Task: estimate the r2SCAN+rVV10 result for Li2CaSe2 in P-3m1.
Answer: ρ_calc 3.37 g/cm^3, energy relative to competing phases 3 meV per atom and cohesive energy (E_coh) 3.96 eV per atom